First-principles data

Within revPBE+D3, AlGaCO in Pm (remark: doubtful: it includes the strain energy of another functional's geometry) is found to have a ΔE_mix vs. R3m Ga₂CO and R3m Al₂CO of -7.212 meV atom⁻¹.